{"compound": "yttrium orthoaluminate (YAlO3)", "space_group": "R-3c", "method": "DFT-PBEsol", "formation energy per atom [eV per atom]": -3.45, "observed": "YAlO3 (perovskite, Pnma): formation enthalpy -1813.4 kJ/mol (298 K)"}
{"compound": "SnSrTi2O6", "space_group": "P4mm", "method": "DFT-r2SCAN", "formation energy per atom [eV per atom]": -2.94}
{"compound": "Ga3AlO6", "space_group": "R3", "method": "DFT-PBE", "formation energy per atom [eV per atom]": -2.11}
{"compound": "silica (SiO2)", "space_group": "I41/amd", "method": "MACE-MPA-0+D3(BJ) (machine-learned potential)", "formation energy per atom [eV per atom]": -2.82, "observed": "SiO2 (phase not stated): formation enthalpy -911 kJ/mol"}
{"compound": "ScGaN2", "space_group": "C2/m", "method": "DFT (LDA)", "formation energy per atom [eV per atom]": -1.35}
{"compound": "MgCuO2", "space_group": "Amm2", "method": "DFT (LDA)", "remark": "doubtful: it includes the strain energy of another functional's geometry", "formation energy per atom [eV per atom]": -1.73}
{"compound": "CrZrHfN3", "space_group": "P3m1", "method": "PET-OMat-S (machine-learned potential)", "formation energy per atom [eV per atom]": -1.35}
{"compound": "Pt4Mn3Al", "space_group": "Im-3m", "method": "DFT-PBEsol", "remark": "not the ground state", "formation energy per atom [eV per atom]": -0.40}
{"compound": "MoReS3Se", "space_group": "P3m1", "method": "PBE+D3(BJ)", "formation energy per atom [eV per atom]": -0.64}
{"compound": "NaGaS2", "space_group": "P-6m2", "method": "PBE+D3(BJ)", "formation energy per atom [eV per atom]": -0.29}
{"compound": "LuScB2S6", "space_group": "R-3", "method": "DFT-r2SCAN", "formation energy per atom [eV per atom]": -1.31}
{"compound": "Sr2SnPbO6", "space_group": "I4/m", "method": "DFT (LDA)", "formation energy per atom [eV per atom]": -2.41}